| formula | symmetry | case | functional | remark | result |
|---|---|---|---|---|---|
| tetragonal HfO$_2$ | - | +4.5% biaxial strain in the (001) plane, other dimensions held | PBEsol | doubtful | direction-averaged hole mass m$_h$ (harmonic mean) 1.317 m_e; elastic strain energy 78.30 meV per atom |
| AgGaSeTe | Cc, No. 9 | +2.4% biaxial strain in the (001) plane | PW91 | doubtful: the gap is so narrow that the bands may be inverted | direction-averaged hole mass m$_h$ (harmonic mean) 0.081 m_e |
| Ba$_2$ZrGeO$_6$ | Amm2, No. 38 | on the lattice of Pb2ZrGeO6 | optB86b-vdW | - | direction-averaged hole mass m$_h$ (harmonic mean) 1.829 m_e |
| SnPtS4 | P2/m | - | PBE | - | direction-averaged hole mass m$_h$ (harmonic mean) 0.501 m_e |